Calculated properties

[LDA] Rb2PdSe2 (space group Immm), (100) surface, 3.8 Å film: electron work function = 3.35 eV